| crystal | symmetry | theory | remark | GaAl3N2Sb2–GaAl3N2As2 mixing energy (Cmm2 endmembers as reference) [meV/atom] |
|---|---|---|---|---|
| Ga2Al6N4Sb3As | #8 | PET-OMat-S (machine-learned potential) | doubtful: the cell and its end members may not have kept one structure | 14.28 |